First-principles data

compound, space group, case, method, remark, computed band gap [eV]
rhombohedral TaV2MoO6, R3, at 7.5 GPa, PBEsol+SOC, doubtful, 0.00